Simulation summary

At the rVV10 level, a neutral selenium antisite on the molybdenum site (SeMo) in WMoSe₄ [R3m] (supercell size: 24 atoms) (remark: doubtful: the moment doesn't fit the electron count, so bands are partly filled on this k-mesh) shows a total spin moment ms of the cell of 0.625 μB and a largest single-site spin moment (m_max) of 0.255 μB. According to r2SCAN, Y substituting for Hf (6-fold site) in Ca4Hf4O11 [Pm] (1 in 8) has a total spin moment ms of the cell of 1 μB and a largest single-site spin moment (m_max) of 0.032 μB. According to TM, a neutral tantalum antisite on the aluminum site (TaAl) in AlTiTaO₆ [P4₂nm] (supercell size: 36 atoms) has a total spin moment ms of the cell of 0.000 μB and a largest single-site spin moment (m_max) of 0.001 μB. According to r2SCAN, a neutral Pt vacancy in RhPt2Zn [I4/mmm] (32-atom cell) (remark: doubtful) has a total spin moment ms of the cell of 7.247 μB.